Calculated properties

formula	symmetry	system	functional	remark	highest-frequency Γ mode without LO–TO splitting [cm^-1]
CoPd$_3$	P4/mmm, #123	+1% biaxial strain in the (001) plane	SOGGA	without LO-TO splitting	255